{"formula": "SiO2", "sg": "C222, orthorhombic", "xc": "r2SCAN", "mean electron mass [m_e]": 0.63, "expt.": "SiO2 (amorphous): electron mass = 0.5 m_e (film, tunnelling effective mass, thermally grown thin oxide, Fowler-Nordheim tunnelling)"}
{"formula": "NaMn2CrCl8", "sg": "P2/m, monoclinic", "xc": "r2SCAN+U", "mean electron mass [m_e]": 1.20}
{"formula": "C14H8N2O4", "sg": "Pc", "xc": "r2SCAN+rVV10", "mean electron mass [m_e]": 12.00}
{"formula": "Tl4Ce3YS8", "sg": "R-3m, rhombohedral", "xc": "r2SCAN+rVV10", "mean electron mass [m_e]": 5.60}
{"formula": "BaPb3Te4", "sg": "Cmmm", "xc": "r2SCAN+rVV10", "mean electron mass [m_e]": 0.18}
{"formula": "ferroelectric LiTaO3", "xc": "r2SCAN", "mean electron mass [m_e]": 1.40}
{"formula": "CaMnTi(PO4)3", "sg": "Cc, monoclinic", "xc": "r2SCAN+U", "mean electron mass [m_e]": 1.30}
{"formula": "Na2CdPdF6", "sg": "P21/c, monoclinic", "xc": "r2SCAN", "mean electron mass [m_e]": 8.00}
{"formula": "CaMoF5", "sg": "P21/c, monoclinic", "xc": "r2SCAN+U", "mean electron mass [m_e]": 1.50}
{"formula": "MgTiO(BO3)", "sg": "Pmc21, orthorhombic", "xc": "r2SCAN+U", "mean electron mass [m_e]": 16.00}
{"formula": "Ba3PbO4", "sg": "C2/m, monoclinic", "xc": "r2SCAN", "mean electron mass [m_e]": 0.84}
{"formula": "Sr2MgNpS5", "sg": "Cmc21", "xc": "r2SCAN", "mean electron mass [m_e]": 7.60}
{"formula": "CsSr2Nb3O10", "sg": "P4/mmm", "xc": "r2SCAN", "mean electron mass [m_e]": 0.46}
{"formula": "Ba2CuIrO6", "sg": "I4/m", "xc": "r2SCAN", "mean electron mass [m_e]": 1.70}
{"formula": "K2CeCu2S4", "sg": "C2/m, monoclinic", "xc": "r2SCAN", "mean electron mass [m_e]": 20.00}
{"formula": "LiAgTcBr6", "sg": "P-31c, trigonal", "xc": "r2SCAN+rVV10", "mean electron mass [m_e]": 4.20}